Computed values

initially clean m-WO3(001) after O → 2 Cl exchange at 0.9 O sites per nm², 1.08 nm² supercell / r²SCAN+rVV10 / valence band maximum of the slab's upper half relative to vacuum -7.95 eV / lowest unoccupied eigenvalue of the upper half of the slab, aligned to the vacuum level -6.73 eV
HBr/Y2O3(111) (bixbyite phase, coverage 4.6 nm⁻², clean starting surface), 1.94 nm² supercell / r²SCAN+rVV10 (remark: a rebuilt layer, which a real surface needn't reach) / valence band maximum of the slab's upper half relative to vacuum -7.08 eV / lowest unoccupied eigenvalue of the upper half of the slab, aligned to the vacuum level -2.57 eV
4H-SiC(0001) with each top Si singly capped by H, 6.1 H per nm² of which are replaced by Br, 0.98 nm² supercell / r²SCAN+rVV10 (remark: on the hexagonally stacked one of this polytype's two terraces; this method missed its lab check on level shifts) / valence band maximum of the slab's upper half relative to vacuum -6.67 eV / lowest unoccupied eigenvalue of the upper half of the slab, aligned to the vacuum level -3.82 eV
GaN(10-10) with OH singly capping each uppermost Ga and H singly capping each uppermost N, 1.0 OH per nm² of which are substituted by F, 0.99 nm² supercell / r²SCAN+rVV10 / valence band maximum of the slab's upper half relative to vacuum -6.74 eV / lowest unoccupied eigenvalue of the upper half of the slab, aligned to the vacuum level -3.82 eV
α-quartz SiO2(0001) slab with 9.7 F per nm², in which 4.2 O per nm² had each been exchanged for 2 F, 1.44 nm² supercell / HSE06//r²SCAN+rVV10 / valence band maximum of the slab's upper half relative to vacuum -10.58 eV / lowest unoccupied eigenvalue of the upper half of the slab, aligned to the vacuum level -1.87 eV
initially bare rutile GeO2(110), after replacing 0.9 O per nm² by S, 1.07 nm² supercell / r²SCAN+rVV10 (remark: sensitive to the slab's thickness) / valence band maximum of the slab's upper half relative to vacuum -7.25 eV / lowest unoccupied eigenvalue of the upper half of the slab, aligned to the vacuum level -5.95 eV
(2×1)-reconstructed Ge(100) carrying one H on every dimer atom and 2.3 adsorbed HF/nm², 1.28 nm² supercell / r²SCAN+rVV10 (remark: a rebuilt layer, which a real surface needn't reach; this method missed its lab check on level shifts) / valence band maximum of the slab's upper half relative to vacuum -5.37 eV / lowest unoccupied eigenvalue of the upper half of the slab, aligned to the vacuum level -3.83 eV
initially bare InP(110), after adsorbing 8.2 I per nm², 1.47 nm² cell / HSE06//r²SCAN+rVV10 (remark: a rebuilt layer, which a real surface needn't reach; r2SCAN+rVV10 missed its lab check on level shifts) / valence band maximum of the slab's upper half relative to vacuum -6.99 eV / lowest unoccupied eigenvalue of the upper half of the slab, aligned to the vacuum level -5.43 eV
initially bare tetragonal SrTiO3(001), SrO-ended, after replacing 7.4 O per nm² by S, 1.21 nm² supercell / HSE06//r²SCAN+rVV10 (remark: a rebuilt layer, which a real surface needn't reach) / valence band maximum of the slab's upper half relative to vacuum -5.58 eV / lowest unoccupied eigenvalue of the upper half of the slab, aligned to the vacuum level -3.52 eV
GaAs(110) surface carrying 5.9 adsorbed hydrogen atoms per nm², with no adsorbates beforehand, 1.35 nm² supercell / r²SCAN+rVV10 (remark: this method missed its lab check on level shifts) / valence band maximum of the slab's upper half relative to vacuum -5.03 eV / lowest unoccupied eigenvalue of the upper half of the slab, aligned to the vacuum level -3.57 eV
Br-exchanged β-Si3N4(10-10) (initially 4.5 NH2 and 4.5 NH per nm², 3.0 NH2 per nm² replaced by Br), 1.32 nm² supercell / r²SCAN+rVV10 / valence band maximum of the slab's upper half relative to vacuum -5.72 eV / lowest unoccupied eigenvalue of the upper half of the slab, aligned to the vacuum level -1.46 eV